Within r2SCAN+rVV10, Mg₃CdSe₄ in P-43m, cubic is found to have a mixing energy relative to MgSe and CdSe in the F-43m structure of 0.838 meV per atom.